DFT results

With r2SCAN + harmonic transition-state theory, we obtain for an N vacancy near the interface of SiO2 on GaN(1-100) (1.7 Å into the GaN from interface 1, total charge +2, reaction: H in the N vacancy → the vacancy + H on a nearby anion) (remark: one path at one site in one model; may include a change elsewhere in the stack; only H's modes are counted; no tunnelling; not checked against measurements) a forward H/D kinetic isotope effect at 125 °C of 1.7, a forward H/D kinetic isotope effect at 400 °C of 1.5, a reverse H/D kinetic isotope effect at 125 °C of 5.2 and a reverse H/D kinetic isotope effect at 400 °C of 2.8.
With r2SCAN + harmonic transition-state theory, we obtain for model 2 of the a-SiO<sub>2</sub>/a-InGaZnO<sub>4</sub> interface with a nearby oxygen vacancy (1.8 Å into the amorphous SiO2 from interface 1, total charge 0, reaction: Si-Si + HF → Si-F + H-Si) (remark: one path at one site in one model; may include a change elsewhere in the stack; the reactants have a lower arrangement; only H's modes are counted, with one too many at the saddle; no tunnelling; not checked against measurements) a forward H/D kinetic isotope effect at 125 °C of 1.8 and a forward H/D kinetic isotope effect at 400 °C of 1.3.